When BOC(CF3)(CHC(CF3)(O)) adsorbed on Rh(211) is calculated with rev-vdW-DF2, the closest B(ads)–Rh(surf) contact is 2.18 Å, the closest C(ads)–Rh(surf) contact is 2.10 Å, the closest O(ads)–Rh(surf) contact is 2.14 Å, the d_B–O of the adsorbed species is 1.38 Å, the longest O–C bond in the adsorbed species is 1.43 Å and the longest intra-adsorbate C-C bond length is 1.54 Å.
When BC adsorbed on the Al/Rh termination of RhAl(110) is calculated with rev-vdW-DF2, the closest B(ads)–Rh(surf) contact is 2.01 Å, the closest B(ads)–Al(surf) contact is 2.22 Å, the closest C(ads)–Rh(surf) contact is 1.99 Å, the closest C(ads)–Al(surf) contact is 2.10 Å and the d_B–C of the adsorbed species is 1.43 Å.